Simulation summary

Formula & Symmetry & Method & Result \\
\hline
orthorhombic TiV5 & Cmmm, no. 65 & r²SCAN & distance between nearest vanadium atoms 2.57 angstrom; Ti–V nearest-neighbor distance 2.65 angstrom \\
Sr2Ni2Cu & Immm & r²SCAN & distance between nearest nickel atoms 2.40 angstrom; Ni–Cu nearest-neighbor distance 2.47 angstrom; Sr–Ni nearest-neighbor distance 3.10 angstrom \\
Li3Gd(BO3)2 & P21/c & r²SCAN & B–O nearest-neighbor distance 1.37 angstrom; Li–O nearest-neighbor distance 1.87 angstrom; Gd–O nearest-neighbor distance 2.32 angstrom \\
orthorhombic Mg14NbSn & Amm2, no. 38 & r²SCAN & distance between nearest magnesium atoms 3.03 angstrom; Nb–Sn nearest-neighbor distance 3.09 angstrom \\
Na2NpPuCl8 & P2/m & r²SCAN+rVV10 & Pu–Cl nearest-neighbor distance 2.67 angstrom; Np–Cl nearest-neighbor distance 2.70 angstrom; Na–Cl nearest-neighbor distance 2.77 angstrom \\
monoclinic C13H15BrF4N2 & Cc, no. 9 & r²SCAN+rVV10 & C–H nearest-neighbor distance 1.08 angstrom; C–F nearest-neighbor distance 1.34 angstrom; distance between nearest carbon atoms 1.38 angstrom; C–N nearest-neighbor distance 1.46 angstrom; H–Br nearest-neighbor distance 2.57 angstrom \\
tetragonal Zr2TaPd9 & P4/mmm, no. 123 & r²SCAN & distance between nearest palladium atoms 2.77 angstrom; Ta–Pd nearest-neighbor distance 2.77 angstrom; Zr–Pd nearest-neighbor distance 2.81 angstrom \\
orthorhombic Rb5RuO4F2 & Amm2, no. 38 & r²SCAN & Ru–O nearest-neighbor distance 1.83 angstrom; Rb–F nearest-neighbor distance 2.75 angstrom; Rb–O nearest-neighbor distance 2.76 angstrom \\
monoclinic Sn2OF2 & C2/m, no. 12 & r²SCAN+rVV10 & Sn–O nearest-neighbor distance 2.06 angstrom; Sn–F nearest-neighbor distance 2.14 angstrom \\
monoclinic K2MnP2O7 & P21/c, no. 14 & r²SCAN+U & P–O nearest-neighbor distance 1.51 angstrom; Mn–O nearest-neighbor distance 2.15 angstrom; K–O nearest-neighbor distance 2.72 angstrom \\
hexagonal La2CuAgSi2 & P-6m2, no. 187 & r²SCAN & Ag–Si nearest-neighbor distance 2.52 angstrom; Cu–Si nearest-neighbor distance 2.52 angstrom; La–Cu nearest-neighbor distance 3.23 angstrom \\
rhombohedral Th3Au4 & R-3, no. 148 & r²SCAN & Th–Au nearest-neighbor distance 3.01 angstrom \\
Zr6CuC4 & Cmcm & r²SCAN & Zr–C nearest-neighbor distance 2.27 angstrom; Zr–Cu nearest-neighbor distance 2.63 angstrom \\
orthorhombic Y3Au2In2 & Cmmm, no. 65 & r²SCAN & distance between nearest gold atoms 2.78 angstrom; Au–In nearest-neighbor distance 2.89 angstrom; Y–Au nearest-neighbor distance 3.00 angstrom; Y–In nearest-neighbor distance 3.32 angstrom \\
cubic LaAgAuSn & F-43m, no. 216 & r²SCAN & Ag–Sn nearest-neighbor distance 3.12 angstrom; La–Ag nearest-neighbor distance 3.12 angstrom; La–Au nearest-neighbor distance 3.12 angstrom \\
trigonal Sr3PaTi2O9 & P-3m1, no. 164 & r²SCAN & Ti–O nearest-neighbor distance 1.98 angstrom; Pa–O nearest-neighbor distance 2.15 angstrom; Sr–O nearest-neighbor distance 2.68 angstrom \\
tetragonal Y2HfPt4Ga3 & P-4m2, no. 115 & r²SCAN & Pt–Ga nearest-neighbor distance 2.47 angstrom; Hf–Pt nearest-neighbor distance 2.67 angstrom; Y–Ga nearest-neighbor distance 3.12 angstrom \\
monoclinic CaMo3(BO3)4 & C2, no. 5 & r²SCAN+U & B–O nearest-neighbor distance 1.34 angstrom; Mo–O nearest-neighbor distance 2.00 angstrom; Ca–O nearest-neighbor distance 2.38 angstrom \\
tetragonal KIrP & P4/nmm, no. 129 & r²SCAN+rVV10 & Ir–P nearest-neighbor distance 2.35 angstrom; K–P nearest-neighbor distance 3.30 angstrom \\
cubic Cs2NaPCl6 & Fm-3m, no. 225 & r²SCAN+rVV10 & P–Cl nearest-neighbor distance 2.42 angstrom; Na–Cl nearest-neighbor distance 2.73 angstrom; Cs–Cl nearest-neighbor distance 3.65 angstrom \\
TlAgPuCl6 & P-31c & r²SCAN+rVV10 & Pu–Cl nearest-neighbor distance 2.61 angstrom; Ag–Cl nearest-neighbor distance 2.72 angstrom; Tl–Cl nearest-neighbor distance 3.11 angstrom \\
hexagonal Y3Au2Al3 & P-62m, no. 189 & r²SCAN & Au–Al nearest-neighbor distance 2.88 angstrom; Y–Au nearest-neighbor distance 2.97 angstrom \\
ThCr2Si2-type TlCo2S2 & I4/mmm, no. 139 & r²SCAN & Co–S nearest-neighbor distance 2.32 angstrom; Tl–S nearest-neighbor distance 3.33 angstrom \\
MgCu2 & Fd-3m & r²SCAN & distance between nearest copper atoms 2.46 angstrom; Mg–Cu nearest-neighbor distance 2.88 angstrom \\